Simulation summary

Fe5Rh6Pt [Cmmm]
functional: r2SCAN
calculated band gap: 0.00 eV

BaNpS3 [Pnma]
functional: HSE06
calculated band gap: 2.11 eV

PbLiFrO3 [P21/m]
functional: HSE06
calculated band gap: 2.55 eV

BeAg2SiSe4 [I-4]
functional: GW (G₀W₀@r²SCAN)
calculated band gap: 2.66 eV